DFT results

crystal	symmetry	system	functional	result
Ga4TeSeS2	-	two-dimensional (2D) nanosheet	DFT (PBEsol)	calculated direct band gap 1.383 eV
SrCaVO4	I4mm	shear strain of +3% between the [110] and [001] directions	DFT-LDA	net magnetic moment μ 0.1 μ_B/atom